RPBE//rev-vdW-DF2 gives the reaction Rh(MeCp)* + H* → Rh* + MeCpH* on Rh(111) (MeCpH: 1-methylcyclopentadiene) (remark: the saddle is only one stage's, and another may be higher; DFT didn't follow the whole path) an activation barrier from the separately adsorbed reactants of 1.94 eV.
RPBE//rev-vdW-DF2 gives the Langmuir–Hinshelwood step cyclo[CH(O)CHCH$_2$CHCHCH](a) + O(a) → cyclo[CH(O)CHCHCHCHCH](a) + OH(a) over Ir(111) an activation barrier from the separately adsorbed reactants of 1.62 eV.
r2SCAN+rVV10//rev-vdW-DF2 gives the reaction MoCp(CO)2(NO)* + H* → Mo(CO)2(NO)* + CpH* on Mo(321) (remark: the same calculation in rev-vdW-DF2 missed its lab check; only an estimate, as no saddle converged; further bonds break past the saddle) an activation barrier from the separately adsorbed reactants of 1.37 eV.
rev-vdW-DF2 gives the reaction RuO(C$_2$H$_5$)F$_3$* + H* → RuOF$_3$* + C$_2$H$_6$* on the Ru(0001) surface (remark: this method missed its lab check; only an estimate, as no saddle converged) an activation barrier from the separately adsorbed reactants of 1.28 eV.
rev-vdW-DF2 predicts that the elementary step *Al(CH$_3$) + *H → *Al + *CH$_4$ over W(110) (remark: this method missed its lab check) has an activation barrier from the separately adsorbed reactants of 1.96 eV.